Calculated properties

| Crystal | Case | Theory | Remark | Gallium-71 quadrupolar coupling C_Q [MHz] |
|---|---|---|---|---|
| a-InGaZnO₄ | Ga atom (bonded to 4 O; 2.57 Å from the defect) at interstitial H (charge +1; as a hydroxyl; nearest metals In at 2.5 Å, Ga at 2.6 Å, Ga at 2.7 Å, Zn at 2.7 Å and In at 3.0 Å) | HSE06 on r²SCAN geometries | such values missed their lab check; a learned potential made the glass | -19.5 |